Calculated properties

## RbSnInBr4Cl2 (C2), -1.6% biaxial strain in the (001) plane
PET-OMat-S (machine-learned potential) results
volume per atom: 38.5 Å³/atom